Computed values

formula, symmetry, system, functional, Curie temperature from HSE06 energy mapping [K]
GdMnO3, "Pnma, No. 62", transition: Curie, "HSE06 fit to orders, Monte Carlo", 51